Calculated properties

At the strained cells' levels (r2SCAN, without spin-orbit coupling) level, CuAu-I ordered In0.5Ga0.5As (P-4m2) shows an electrons' deformation potential of 7.3 eV. According to strained cells' levels (r2SCAN, without spin-orbit coupling), ordered Mg0.5Hg0.5Te (I-42d) (temperature: 900, bands: hse06, carriers: electrons, doping: 19) has an electrons' deformation potential of 4.4 eV. According to strained cells' levels (r2SCAN, without spin-orbit coupling), ordered Mg0.5Hg0.5Se (Pmn21) has an electrons' deformation potential of 3.5 eV. At the strained cells' levels (r2SCAN, without spin-orbit coupling) level, As2S3 (Pnma) shows an electrons' deformation potential of 2.7 eV. At the strained cells' levels (r2SCAN, without spin-orbit coupling) level, AgSbTeO6 (P-31c) shows an electrons' deformation potential of 5.5 eV. According to strained cells' levels (r2SCAN, without spin-orbit coupling), Mg2ZnS3 (Cmc21) (temperature: 600, bands: hse06, carriers: electrons, doping: 19) has an electrons' deformation potential of 4.5 eV. At the strained cells' levels (r2SCAN, without spin-orbit coupling) level, zinc antimonite (ZnSb2O4) (P42/mbc) shows an electrons' deformation potential of 2.9 eV. According to strained cells' levels (r2SCAN, without spin-orbit coupling), K2SrMgSb2 (Pmc21) has an electrons' deformation potential of 1.3 eV. According to strained cells' levels (r2SCAN, without spin-orbit coupling), Ba2WO5 (Pnma) has an electrons' deformation potential of 1.2 eV. At the strained cells' levels (r2SCAN, without spin-orbit coupling) level, RbZn(SO4)Cl (P21/c) shows an electrons' deformation potential of 1.7 eV. According to strained cells' levels (r2SCAN, without spin-orbit coupling), Zn3InAlO6 (R3m) has an electrons' deformation potential of 4.9 eV. According to strained cells' levels (r2SCAN, without spin-orbit coupling), BaMg2P2 (P-3m1) has an electrons' deformation potential of 3.4 eV.